Simulation summary

[r2SCAN] Ir4Co in I4/m, (110) surface, 12.6 Å film (remark: doubtful: it includes the strain energy of another functional's geometry): surface energy γ = 3.21 J m-2
[HSE06] CoIn2 in Fddd, (010) surface, d_slab = 4.7 Å (remark: doubtful: it includes the strain energy of another functional's geometry): surface energy γ = 0.31 J m-2
[SevenNet-l3i5 (machine-learned potential)] GeSiC in Cm, (010) surface, d_slab = 9.9 Å: surface energy γ = 0.77 J m-2
[PBEsol] Ti4Co5Cu in P4/mmm, (101) surface, 8.7 Å film: surface energy γ = 2.74 J m-2
[LDA] PbBiO2F in P21/m, (010) surface, 7.7 Å film (remark: doubtful: it includes the strain energy of another functional's geometry): surface energy γ = 0.47 J m-2
[r2SCAN] LaCo2Zn5 in Immm, (010) surface, d_slab = 3.6 Å: surface energy γ = 1.31 J m-2
[MEAM (force field)] Pt5Al in P4/mmm, (110) surface, d_slab = 7.9 Å: surface energy γ = 2.15 J m-2
[EAM (force field)] FeCo2Ni2 in R-3m, (0001) surface, d_slab = 10.1 Å: surface energy γ = 1.95 J m-2
[HSE12s] Ba5Ca in P-62m, (10-10) surface, 6.4 Å film (remark: doubtful: it includes the strain energy of another functional's geometry): surface energy γ = 0.32 J m-2
[HSE06] Hf2NiGe2 in C2/m, (010) surface, d_slab = 5.9 Å (remark: doubtful: it includes the strain energy of another functional's geometry): surface energy γ = 2.26 J m-2
[PBEsol] Y5CuGa4 in P4/mmm, (110) surface, d_slab = 4.9 Å: surface energy γ = 1.13 J m-2
[r2SCAN+rVV10] Mg4Sc5Ni in P4/mmm, (110) surface, d_slab = 9.0 Å (remark: doubtful: it includes the strain energy of another functional's geometry): surface energy γ = 1.27 J m-2
[HSE06] CoNiCu in P4/nmm, (100) surface, d_slab = 4.9 Å (remark: doubtful: it includes the strain energy of another functional's geometry): surface energy γ = 1.71 J m-2
[HSE06] TaNbSi in Fmmm, (110) surface, d_slab = 6.6 Å (remark: doubtful: it includes the strain energy of another functional's geometry): surface energy γ = 2.68 J m-2
[PBEsol] Sr3Ga2O6 in I4/mmm, (101) surface, d_slab = 11.3 Å: surface energy γ = 0.85 J m-2
[PBEsol] LaZr8 in I4/mmm, (001) surface, 4.5 Å film: surface energy γ = 1.28 J m-2
[HSE06] Au3CuIn2Sn6 in P-3m1, (10-10) surface, d_slab = 7.6 Å (remark: doubtful: it includes the strain energy of another functional's geometry): surface energy γ = 0.46 J m-2
[LDA] Hg2SeTe in Pmn2_1, (100) surface, d_slab = 4.5 Å (remark: doubtful: it includes the strain energy of another functional's geometry): surface energy γ = 0.23 J m-2
[HSE06] TiV2WN2 in Imm2, (010) surface, d_slab = 8.4 Å (remark: doubtful: it includes the strain energy of another functional's geometry): surface energy γ = 2.13 J m-2
[HSE06] V5Si in Cmmm, (100) surface, d_slab = 4.1 Å (remark: doubtful: it includes the strain energy of another functional's geometry): surface energy γ = 2.59 J m-2
[optB88-vdW] Rh in Fm-3m, (001) surface, 13.2 Å film (remark: doubtful: it includes the strain energy of another functional's geometry): surface energy γ = 2.64 J m-2
[HISS] VCu2 in I4/mmm, (001) surface, 11.3 Å film (remark: doubtful: it includes the strain energy of another functional's geometry): surface energy γ = 1.59 J m-2
[PBEsol] FeTi2O5 in Cmcm, (001) surface, d_slab = 15.0 Å: surface energy γ = 1.14 J m-2
[WC] Fe3CoPt4 in P4/mmm, (110) surface, d_slab = 7.6 Å (remark: doubtful: it includes the strain energy of another functional's geometry): surface energy γ = 2.73 J m-2
[rev-vdW-DF2] Ti5WGe2Si2 in Cmmm, (100) surface, d_slab = 5.3 Å (remark: doubtful: it includes the strain energy of another functional's geometry): surface energy γ = 1.99 J m-2
[PBEsol] Ba3Zn4Ge2 in C2/m, (110) surface, d_slab = 8.2 Å: surface energy γ = 0.83 J m-2
[LDA] Ru4Rh3 in P6_3/m, (0001) surface, d_slab = 4.3 Å (remark: doubtful: it includes the strain energy of another functional's geometry): surface energy γ = 3.03 J m-2
[PBEsol] Ba2AuSe in Cmcm, (100) surface, 11.3 Å film: surface energy γ = 0.62 J m-2
[HSE06] Nb5Sn in Cmmm, (100) surface, d_slab = 9.2 Å (remark: doubtful: it includes the strain energy of another functional's geometry): surface energy γ = 2.20 J m-2
[PET-OMat-S (machine-learned potential)] W7Mo5 in C2/m, (100) surface, d_slab = 6.7 Å: surface energy γ = 3.02 J m-2
[HSE06] Li4UO5 in I4/m, (110) surface, d_slab = 14.2 Å: surface energy γ = 0.48 J m-2
[r2SCAN] Sc3PdO in Cmcm, (110) surface, d_slab = 12.7 Å: surface energy γ = 1.42 J m-2